Simulation summary

Formula, System, Functional, Remark, Result
pre-reaction complex of the gas-phase addition WO₂Cl₂ + CH₃OH → WO(CH₃O)(OH)Cl₂, spin multiplicity 1, PW6B95-D3(BJ)//ωB97X-D3(BJ), not checked against measurements, relative enthalpy at 298 K (vs. separated reactants) -48.3 kJ mol⁻¹
single Co atom on unsupported 1H-phase WSe₂ monolayer with one substitutional O at an upper-face Se site, "adsorption from the upper side, relaxed", r²SCAN+rVV10, this method missed its lab check, "z − z_mid, with z_mid the mid-plane of the sheet 2.62 Å"
polar orthorhombic (Pca21) ZrO2 with Ba on 3.12% of the cation sites and compensating vacancies on 1.56% of the O sites, "(001) film at +2% biaxial strain, one quasi-random Zr31BaO63 cell, uniform polarization reversal with the polar and spacer layers swapping roles", DFT-r2SCAN, not checked against measurements, "energy barrier for polarization reversal 17.9 meV per formula unit; ΔE between final and initial polarization states, E_final − E_initial, with dopants kept on their original sites 16.4 meV per formula unit; half the switched polarization along c 37.5 μC/cm²"
SiF₃ adsorbate on the (101) surface of α-cristobalite SiO₂ with a single silanol coverage of 4.9 per nm², "coverage 0.61 per nm², reacted: its Si on 1 O, H came loose from the slab, and in the surface 2 O-H bonds opened and 1 O-H bond formed", ωB97M-V//r²SCAN+rVV10, the same calculation in r2SCAN+rVV10 missed its lab check; other products may be lower, "reactive chemisorption energy, gas-phase reference (negative = exothermic) -1.08 eV"